InAl2BP4 in Imm2 was studied in LDA (remark: doubtful: the average over energy may be far from the value at the Fermi level itself, and can even change the other way), where its D(E) averaged from about 0.2 eV below to about 0.2 eV above EF equals 0.378 states/eV per atom. Within r²SCAN+D3(BJ), AsO in C2/c (at 3 GPa) is found to have a length of lattice vector a of 8.636 Å, a lattice parameter b of 8.645 Å, a unit cell dimension c of 6.809 Å, a mass per unit volume of 4.861 g/cm3, an average nearest-neighbor distance ⟨dNN⟩ of 1.805 Å and a ⟨d⟩ from the O site to its 2 NNs of 1.812 Å.